Computed values

* the aqueous cleavage of the Si-O bond of Si(CH3)2-O in the ring Si(CH3)2O(SiH2O) (a cluster model of a low-k organosilicate) by HF, 3 further explicit waters, etchant at 1 mol/L, associative path: ωB97M-V/SMD//B3LYP-D4 (remark: this method missed its lab check; a structure keeps a stray imaginary mode) electronic energy change from the isolated reactants to the first TS (silicon–fluorine bond formation and hydrogen transfer) -12.0 kJ mol⁻¹, E_el(adduct intermediate) − E_el(separated reactants) -30.8 kJ mol⁻¹, TS2 electronic energy (Si-O bond breaks, vs. free reactants) -25.0 kJ mol⁻¹
* amorphous In-Ga oxide (In:Ga = 1:5), O atom (of a hydroxyl; neighbours Ga at 1.83 Å (which has 4 O); H at 0.983 Å; 0.98 Å from the defect) at interstitial H (charge -1; as a hydroxyl; nearest metals Ga at 2.3 Å, Ga at 2.5 Å, Ga at 2.6 Å, Ga at 2.7 Å and Ga at 2.7 Å): r²SCAN (remark: such values missed their lab check; a learned potential made the glass; metals trap two of the electrons, and in HSE06 such forms are almost never as stable as charge +1; includes a lasting rearrangement of the glass; the sign means little, as η is near 1) C_Q(¹⁷O) 5.67 MHz, η_Q 0.97
* tungsten (Im-3m), Al_W-O_i pair, 108-site supercell: r²SCAN d(Al–O) in the lowest-energy structure found 1.76 Å
* rutile germanium dioxide (P4_2/mnm), defect pair of a vacancy on the oxygen sublattice and nitrogen incorporated on the oxygen sublattice (V_O–N_O), charge +1, nearly C2v symmetry: r²SCAN average N–Ge bond length over 2 bonds to the defect N 1.791 Å, total spin magnetic moment 0 μB
* BN (F-43m), Mg on B's site, charge 0, spin 1/2, about C3v symmetry, nucleus: B with 4 N at 1.50 to 1.59 Å, 3.23 Å from the atom with the most spin, mean of 6 alike: PBEsol on HSE06 geometries ¹¹B isotropic HFCC -1.42 MHz, ¹¹B anisotropic hyperfine constant b (A∥ = a + 2b) 0.26 MHz, net unpaired spin inside the atomic Voronoi polyhedron 0.000 electrons
* stibnite Sb2S3 (Pnma), H on S's site, on the 4c site with 3 Sb neighbours at a mean 2.75 Å: DD-RSH-CAM (remark: this method missed its lab check) maximum stable charge state 1 e, lowest stable defect charge state -1 e
* GaSb:Si (F-43m, N_Si = 2.7×10²⁰ cm⁻³, 1.56% of Ga sites), periodic array of neutral dopants, at the undoped r2SCAN+rVV10 lattice, no spin-orbit coupling: LAK on r2SCAN geometries (remark: the same calculation in HSE06 missed its lab check) Burstein–Moss shift ΔE_BM (undoped host, rigid bands, same electron concentration) 0.387 eV, optical effective mass for the same electron doping modeled by a rigid Fermi-level shift in the undoped host 0.162 m0, unscreened free-carrier plasma energy from rigid filling of the undoped host's conduction bands to the same electron concentration 1.53 eV
* titanium (P6_3/mmc), self-supporting film (orientation (0001), thickness 3.01 nm), 13 atomic layers, 300 K, current along [1-100]: r²SCAN (remark: not checked against measurements; magnetic here, unlike the bulk, perhaps spuriously; functionals differ widely on its moments) ballistic conductance per unit width at E − E_F = -0.2 eV 19.6 G₀/nm, ballistic conductance per unit width at E − E_F = -0.1 eV 20.3 G₀/nm, ballistic conductance per unit width at E − E_F = +0.1 eV 25.6 G₀/nm, ballistic conductance per unit width at E − E_F = +0.2 eV 33.0 G₀/nm
* a-GaZnO (Ga:Zn = 1:1), Zn atom (neighbours O at 1.92, 2.06 and 2.19 Å; H at 1.65 Å; nearest metal Ga at 2.68 Å; 1.65 Å from the defect) at an O vacancy with one H 2.8 Å away (charge -1; as H on metal; the missing O was bonded to 2 Ga and 1 Zn; the metals nearest to the vacant site are Ga at 1.5 Å, Zn at 1.9 Å, Ga at 2.1 Å, Zn at 3.3 Å and Ga at 3.4 Å): LAK on r2SCAN geometries (remark: such values missed their lab check; a learned potential made the glass; metals trap two of the electrons) ⁶⁷Zn quadrupolar coupling constant C_Q 42.0 MHz, η_Q 0.59
* N-modified Mo(100) (1.3 N nm⁻² added to the bare surface), recoil ejection of Mo from the surface, kick along the outward normal to the Mo atom, which has 9 Mo-Mo and 1 Mo-N bonds to the surface and lies 0.60 Å below the highest atom, 0.79 nm² cell at 0 K, one trajectory after a recoil of 6.792 eV: r2SCAN molecular dynamics spin moment inside the atomic spheres of the molybdenum at 15.27 fs 1.74 μB, spin moment inside the atomic spheres of the molybdenum at 31.71 fs 3.09 μB, spin moment inside the atomic spheres of the molybdenum at 48.55 fs 3.72 μB, spin moment inside the atomic spheres of the molybdenum at 68.2 fs 4.08 μB, spin moment inside the atomic spheres of the molybdenum at 93.46 fs 4.30 μB, spin moment inside the atomic spheres of the molybdenum at 127.15 fs 4.43 μB
* bare (10-10) facet of GaN, band of the antisymmetric N-C stretch of CH3 bonded to N (one mode per cell) at the reacting site after the step SiMe3(NMe2) → SiMe3* + NMe2*, 1.0 nm² cell: r2SCAN+rVV10 (remark: the product may have lower forms) average length of the stretching bonds 1.446 Å, Cartesian interatomic force constant along the bond 20.8 eV/Å²
* alpha-quartz SiO2 (P3221), Tc on Si's site, net spin 3 μB at charge 0 and 4 μB at charge -1: r²SCAN (remark: such barriers missed their lab check, and real ones can be far lower) height of the crossing point above the initial-state minimum in the configuration coordinate diagram, electron capture at q = 0 0.22 eV, Marcus-theory energy barrier to electron capture, initial charge 0 0.13 eV, ΔE_b for h⁺ capture (Marcus), initial charge state -1 1.32 eV
* ordered Hf0.5Zr0.5O2 (Pc), defect pair of strontium incorporated on the hafnium sublattice and carbon incorporated on the oxygen sublattice (Sr_Hf–C_O), an ordered alloy, in its lowest form at each charge: DD-r2SCAN (remark: not checked against measurements) relaxation volume in charge state -2 with the Fermi level at the valence band maximum 18.3 Å³, defect relaxation volume in charge state -2 at E_F = E_CBM 14.0 Å³, ∂E^f/∂ε_biax, (001) plane, tensile ε > 0, q = -2, E_F = VBM -227 meV/%, dE^f/dε under [100] uniaxial tension, charge state -2, E_F = E_V -72 meV/%
* boron-doped P6₃mc ZnO with 1.39% substitution on the zinc sublattice (5.9×10²⁰ dopant atoms/cm³), periodic array of neutral dopants, at the undoped r2SCAN lattice, no spin-orbit coupling: r²SCAN (remark: the same calculation in HSE06 missed its lab check) conductivity effective mass along c (pristine host, rigid-band model, same electron density) 0.385 m0, optical mass tensor component normal to c for undoped host bands rigidly filled to the same electron density 0.401 m0
* reaction Cu(Cp)* + H* → Cu* + CpH* on Al/Cu-terminated η2-CuAl(001) (axes b < c < a): rev-vdW-DF2 (remark: the saddle is only one stage's, and another may be higher; DFT didn't follow the whole path) breaking Cu-C bond distance at the TS 2.05 Å, carbon-hydrogen distance in the activated complex (bond being formed) 1.61 Å, ν‡ (magnitude of the imaginary frequency, fixed slab) 997 1/cm, net atomic Bader charges summed over the adsorbate in the transition state -1.48 e, ZPE correction to the forward barrier -0.04 eV
* magnesium oxide, defect pair of titanium incorporated on the magnesium sublattice and nitrogen incorporated on the oxygen sublattice (Ti_Mg–N_O), charge +2, spin 1/2, about C2v symmetry, nucleus: Ti with 5 O at 1.98 to 2.01 Å and 1 N at 2.00 Å, part of the defect, 2.0 Å from the atom with the most spin: HSE (remark: not checked against measurements) C_Q(⁴⁷Ti) -12.5 MHz, quadrupolar asymmetry parameter η_Q 0.31